Calculated properties

At the HSE06 on r2SCAN geometries level, an O atom (bonded to 1 In and 3 Zn; 3.92 Å from the defect) at an O vacancy (charge +2; the missing O was bonded to 3 In and 1 Zn; nearest metals In at 2.2 Å, In at 2.3 Å, In at 2.6 Å, Zn at 2.7 Å and Ga at 3.1 Å) in amorphous InGaZnO4 (cooled at 3 K/ps) (remark: such values missed their lab check; a learned potential made the glass) shows a NQCC C_Q for ¹⁷O of -2.14 MHz.